Simulation summary

Q: What does r²SCAN give for Y2Mo2O7 pyrochlore?
A: The particle elongation (Gibbs–Wulff construction) is 1, the Wulff shape flatness is 1, the weighted surface energy γ̄ (Wulff shape) is 1.144 J m-2 and the energy of formation of a 5 nm nanocrystal is -2.777 eV/atom.

Task: estimate the r²SCAN result for double perovskite Ca2ScTaO6.
Answer: density 5.48 g/cm3, energy above the lowest-energy combination of other phases -31 meV atom⁻¹ and cohesive energy 6.82 eV/atom

Task: estimate the r²SCAN result for triclinic VBe7Sn8Sb16 (P1).
Answer: formation energy per atom -0.01 eV/atom

Q: What does r²SCAN give for monoclinic Sc5O2 (C2/m)?
A: The shear elastic modulus is 61 GPa and the tensile modulus is 152 GPa.

Task: estimate the r²SCAN result for a neutral In vacancy in ScInS3 (Cmc21) (In-rich).
Answer: formation energy E_f 4.57 eV

Task: estimate the r2SCAN+rVV10 result for trigonal YSiI (P-3m1).
Answer: shear elastic modulus 16 GPa and tensile modulus 41 GPa

Task: estimate the r²SCAN result for cubic ZrNi4In (110) (F-43m).
Answer: E_surf 1.93 J m-2

Q: What does r²SCAN give for orthorhombic Nb5Pt3 (Cmmm)?
A: The formation energy per atom is -0.51 eV/atom.

Q: What does the study of doping limits (r2SCAN, against HSE06's band edges) give for β-SiB3?
A: The E_CBM − E_pin for n-type doping is -0.41 eV, the E_pin(p-type) − E_VBM is -0.09 eV and the minimum of the electron and hole doping limits is -0.41 eV.

Q: What does r2SCAN+rVV10 give for rhombohedral Co3InSnS2 (0001) (R-3m) (non-spin-polarized) (remark: may be polar)?
A: The E_surf is 1.24 J m-2.

Task: estimate the r²SCAN result for A15 V3Ni.
Answer: shear elastic modulus 105 GPa and tensile modulus 268 GPa

Task: estimate the r²SCAN result for hexagonal Hf3Co2In3 (P-62m).
Answer: atomic volume 18.6 Å^3/atom

Task: estimate the r²SCAN result for monoclinic Ca7Sc16RhSe32 (C2/m).
Answer: incompressibility 51 GPa

Q: What does r²SCAN give for orthorhombic Mo2BC (111) (Cmcm)?
A: The E_surf is 1.86 J m-2.

Task: estimate the r2SCAN+rVV10 result for monoclinic Hf2Sb3Te (20-1) (Cm).
Answer: E_surf 0.77 J m-2

Task: estimate the r2SCAN+rVV10 result for orthorhombic Sc3MgIn (100) (Cmcm).
Answer: E_surf 1.33 J m-2